DFT results

We ran r2SCAN meta-GGA on an O atom (bonded to 1 In and 3 Zn; 3.73 Å from the defect) at interstitial H (charge +1; as a hydroxyl; nearest metals Zn at 2.3 Å, Zn at 2.3 Å, Zn at 2.6 Å, Zn at 2.9 Å and In at 3.0 Å) in amorphous In-Zn oxide (In:Zn = 1:1) (remark: not checked against measurements; a learned potential made the glass; without the cell's charged background, about 0.2 eV higher per unit of positive charge; with the core hole its sign may differ) and found that its ΔEB(O 1s, initial state) with respect to the pristine-film O average is 0.50 eV and its initial-state chemical shift of the O 1s XPS binding energy from the same atom's defect-free value is 0.10 eV. We ran PBE0-D3(BJ)/SMD//B3LYP-D4 on the attack of aqueous HF on SiH(SiH3)(OH)–H (molecular model of Si) with Si–H bond rupture (3 further explicit waters, etchant at 1 mol/L, associative path) (remark: this method missed its lab check; the change with temperature is unreliable) and found that its base-10 logarithm of the per-bond Eyring rate in s⁻¹ at 80 °C and an etchant concentration of 1 mol L⁻¹ is 3.2. We ran DD-r2SCAN + one-dimensional multiphonon theory with HSE06 coupling on a vacancy of O next to interstitial H in HfZrO4 (Pc) (on the O site with 2 Hf + 1 Zr neighbours at a mean 2.11 Å, net spin 0 μB at charge +3 and 1 μB at charge +2) (remark: one charge is never the lowest (negative U); the pair isn't bound at some charges; from an extrapolated curve; such values missed their lab check badly, and real capture can be far faster) and found that its σn(T = 300 K) for direct multiphonon capture of an electron at a defect of charge +3 is 7.3e-16 cm². We ran optB86b-vdW on r2SCAN geometries on the Y_Ta defect in trigonal Ta2C (#164) (rich limits set by the pure elements or spontaneous vacancies, ignoring other compounds) (remark: not checked against measurements) and found that its Y impurity formation energy in the Ta-rich limit, referenced to bulk Y is 1.92 eV and its Y impurity formation energy in the C-rich limit, referenced to bulk Y is 0.93 eV. We ran r2SCAN+rVV10 on the band of the torsion of OH bonded to Si (2 modes per cell) at the reacting site after the step O-H* + MoCl5 → O-MoCl4* + HCl on α-cristobalite SiO2(101) with a single-silanol density of 4.9 nm⁻² (1.6 nm² cell) (remark: not checked against measurements; the product may have lower forms; less sure, as it couples to atoms that were held) and found that its infrared band strength per cell for out-of-plane polarisation is 6.6 km/mol. We ran rev-vdW-DF2 on atomic Br adsorbed on Al-terminated Al3Ti(110) precovered with 8.6 Br per nm² (1.4 nm² cell) (remark: the surface itself rearranges; the layer rearranges into a lower form than its reference; an adsorbed state may be short-lived; the layer has a lower arrangement that the search missed; may include a further rebuilding of the surface) and found that its shortest interfacial Br–Al bond, adsorbate Br to surface Al is 2.47 Å. We ran PBEsol ΔSCF on r2SCAN geometries on a Hf atom (bonded to 6 O at 1.96 to 2.61 Å; 2.8 Å from the defect's centre; 2.8 Å into the monoclinic HfO2(010) from the electrode's outer plane) at an O vacancy (3.9 Å into the monoclinic HfO2(010) from the electrode's outer plane) in a stack of metal-insulator-metal stack (monoclinic HfO2(010), W(110) electrodes, O excess of 5.6 atoms/nm²) (remark: atoms' shifts narrowly missed their lab check; one small model of the interface; includes a wider rearrangement of the stack; a final state screened by an electron from the metal, up to 1 eV under the poorly screened one; the oxide's binding energies are probably too high) and found that its Hf 4f binding-energy shift from gaseous HfF4 (Fermi-level reference for the solid, vacuum-level reference for the gas) is -9.31 eV. When a Ga atom (bonded to 4 O at 1.80 to 1.94 Å) in amorphous gallium zinc oxide with an atomic Ga:Zn ratio of 5:1 (defect-free, quenched sample 7) is calculated with r2SCAN meta-GGA (remark: such values missed their lab check; a learned potential made the glass), the C_Q(⁷¹Ga) is 24.7 MHz and the electric field gradient asymmetry parameter is 0.66. We ran r2SCAN meta-GGA on the P_Se defect in cubic ordered Mg0.25Zn0.75Se (#215) (an ordered alloy) and found that its unpaired electron number in the q = +2 state is 1, its unpaired electron number in the q = +1 state is 0.0, its unpaired electron number in the q = 0 state is 1, its unpaired electron number in the q = -1 state is 0.0 and its P site-projected magnetic moment inside the PAW augmentation sphere, defect charge +2 is 0.26 Bohr magnetons. We ran LAK on r2SCAN geometries on the metal atom (of those within 4 Å) whose 1s level changes most at interstitial H (charge +1) in non-crystalline In–Ga–Zn oxide with [In]:[Ga]:[Zn] = 1:4:1 (remark: such values missed their lab check; a learned potential made the glass; some sites include a lasting rearrangement of the glass) and found that its average magnitude of C_Q(⁶⁷Zn) over 5 such Zn sites is 25.1 MHz, its minimum magnitude of the ⁶⁷Zn quadrupolar coupling constant C_Q over 5 sites where that atom is Zn is 10.3 MHz, its largest absolute ⁶⁷Zn NQCC (C_Q) of 5 sites with Zn in that position is 44.4 MHz, its 1σ dispersion in the magnitude of C_Q (e²qQ/h) for ⁶⁷Zn over 5 zinc sites is 14.4 MHz, its ⁷¹Ga nuclear quadrupole coupling constant C_Q (mean absolute value, 24 sites with Ga in that position) is 19.4 MHz and its absolute ⁷¹Ga C_Q (lowest of 24 sites where that metal is Ga) is 10.4 MHz. When the Zr_Hf–C_O center in polar orthorhombic HfO2 (#29) (charge +1, spin 1/2, on the O site with 4 Hf at a mean 2.18 Å, about C1 symmetry, nucleus: Zr with 7 O at 1.97 to 2.80 Å and 1 C at 2.25 Å, part of the defect, 2.25 Å from the atom with the most spin) is calculated with r2SCAN on HSE06 geometries (remark: the electron may be partly the host's own), the ⁹¹Zr quadrupole coupling constant CQ is 50.2 MHz and the atomic spin population (Voronoi partitioning) is 0.000 electrons. We ran HSE06 hybrid DFT on the Ir_Si defect in zinc-blende Si0.5Ge0.5 (an ordered alloy, charge 0, spin 1/2, about C3v symmetry, nucleus: Si with 4 Ge at 2.40 Å, 6.9 Å from the atom with the most spin, mean of 3 alike) (remark: the isotropic part lacks core polarization) and found that its weakest principal silicon-29 hyperfine coupling is -2.24 MHz, its ²⁹Si A-tensor principal component of second-largest magnitude is -2.25 MHz and its ²⁹Si A-tensor eigenvalue of greatest magnitude is -3.61 MHz.